According to r2SCAN, Ga3Al2P3S3 (Pmm2) has a n (E ∥ a) of 2.610, a n (E ∥ b) of 2.493 and a n (E ∥ c) of 2.574. At the r2SCAN level, Ru3 W1 (P-6m2) (at T = 300 K) shows a median speed of heat-carrying phonons along the highest-κ direction of 1.7 km/s and a median relaxation time of heat-carrying phonons along the highest-κ direction of 12 ps.